Computed values

[WC] orthorhombic Sr2Li2AsP in Pmc21, orthorhombic: formation energy from the elements = -1.0 eV per atom
[WC] monoclinic AlAg2Co3(100) slab in C2/m, monoclinic, t_film = 8.1 Å (remark: doubtful: it includes the strain energy of another functional's geometry): surface formation energy = 2.0 J/m2
[r2SCAN+D3(BJ)] Li4BaBi2 in R-3m, (11-20) surface, 12.1 Å film: E_vac − E_VBM = 3.9 eV
[MS2] rock-salt NaCl(001) slab in Fm-3m, cubic, t_film = 14.0 Å: electron affinity (EA) = 1.2 eV [expt.: NaCl (Fm-3m): electron affinity = 0.5 eV (single crystal, from Ag vacuum threshold minus Ag contact barrier, internal photoemission threshold)]
[PET-OMAD-S (machine-learned potential)] monoclinic CuLiY2Ba2Se6 in Pm, monoclinic: bulk modulus B = 44 GPa
[r2SCAN] Ba3Ga2Si2 in Immm, neutral Ar interstitial, 35-atom cell, from the pure elements: defect formation energy = 2.2 eV
[r2SCAN+D3(BJ)] monoclinic MoZnO4, vanadium atom occupying a zinc lattice site, substituted fraction x = 1/4: substitution energy = -1.8 eV
[PBEsol] monoclinic WNbGe2Si2 in C2/m, monoclinic: formation energy from the elements = -0.4 eV per atom
[MS1] hexagonal MnSc6As2 in P-62m, hexagonal: near-Fermi-level density of states (DOS, window half-width ≈ 0.4 eV) = 0.769 states/eV per atom
[HSE06] tetragonal Co4Mn(101) slab in I4/m, tetragonal, t_film = 8.7 Å: computed E_g = 0.0 eV
[SOGGA] trigonal TiZr2Pb3O9 in P3m1, trigonal, neutral oxygen vacancy (next to 1 Ti), periodic cell with 30 atoms: computed widest gap in the density of states around E_F = 1.407 eV, computed energy separation between the highest filled and lowest empty states = 0.756 eV
[PBEsol] FeIr6Pt in P4/mmm, neutral Fe vacancy, 32-atom cell (remark: doubtful): total spin moment per cell = 4.315 μB
[PBEsol] monoclinic Cu6Pt2Mn in C2/m, monoclinic (remark: not the ground state): frequency of the lowest Γ-point optical mode (negative values denote imaginary frequencies) = 101.3 cm^-1
[GAM] monoclinic Zn2Ba2PAsO(010) slab in Cm, monoclinic, t_film = 10.1 Å (remark: doubtful: it includes the strain energy of another functional's geometry): surface formation energy = 0.6 J/m2
[PBEsol] cubic Sn3CaBa4O12 in Im-3m, cubic: near-Fermi-level density of states (DOS, window half-width ≈ 0.4 eV) = 0.721 states/eV per atom
[r2SCAN] ilmenite-type NbLiO3, palladium atom occupying a lithium lattice site, substituted fraction x = 1/8: total spin moment per cell = 1 μB, maximum atom-resolved spin moment = 0.814 μB
[PBEsol] Hf2Se3 in Cc, S substituting for Se (site 3 of 6), 1 in 24: substitution energy = -0.6 eV
[r2SCAN] W3Ti2, (0001)-cut slab, approx. thickness: 9 Å, orientation: {111} (parent cubic basis): E_vac − E_F = 3.5 eV
[PBEsol] rhombohedral Al4AuCaGe2 in R-3m, rhombohedral: near-Fermi-level density of states (DOS, window half-width ≈ 0.4 eV) = 0.200 states/eV per atom
[WC] monoclinic Cs4HClBr2 in P2/m, monoclinic, tellurium atom occupying a chlorine lattice site, substituted fraction x = 1/4: total spin moment per cell = 1 μB, maximum atom-resolved spin moment = 0.642 μB
[r2SCAN] monoclinic Li3Cs2Br5 in C2/m, monoclinic, selenium atom occupying a bromine lattice site (4-fold site), substituted fraction x = 1/15: computed widest gap in the density of states around E_F = 3.055 eV, computed energy separation between the highest filled and lowest empty states = 1.147 eV
[HSE06] Pb2Sn8Se5Te5 in P1, Sb substituting for Te (site 2 of 5), 1 in 10: computed energy separation between the highest filled and lowest empty states = 0.000 eV
[PBEsol] monoclinic Y6GeTe3Se2 in C2/m, monoclinic (remark: without LO-TO splitting): highest-frequency Γ mode without LO–TO splitting = 221 cm^-1
[PBEsol] tetragonal In2CuAgTe4 in I-42m, tetragonal: formation energy from the elements = -0.2 eV per atom